Compound	System	Functional	Remark	Final KE of the retained atoms (t = 543 fs) [eV]	ΔE_pot at end of run (543 fs) [eV]	Energy transferred to the surrounding solid, modelled by damping, over the full 543 fs trajectory [eV]
hydroxylated monoclinic HfO2(-111), with 2.3 terminal OH and 2.3 bridging OH per nm²	one impact of a neutral 25 eV Ar atom, incident along the normal, on a line that passes 0.89 Å from O 1.8 Å below the top and 1.97 Å from O 1.3 Å below the top, slab at 0 K	r2SCAN molecular dynamics	the total energy wasn't well conserved; one trajectory, not a mean	6.14	6.35	11.48